compound	space group	case	theory	average distance from Ge to its 3 nearest neighbors [Å]	average distance from Sn to its 3 nearest neighbors [Å]
Sn2Ge2SSe3	Pm	4 + 4 superlattice	r2SCAN+rVV10	2.553	2.717